DFT results

Crystal; System; Method; Remark; Reaction energy ΔE referenced to the isolated molecule and the bare glass, negative if favorable [eV]
vitreous SiO2; reaction Si-O + HBr → Si-Br + H-O of one molecule with one Si-O bond, for one representative 1.62 Å Si–O bond, attacked Si coordinated by 4 O, leaving O by 2 Si, Si–O–Si angle 128°; r2SCAN+rVV10; "this method missed its lab check on reaction energies; a learned potential made the glass"; 1.19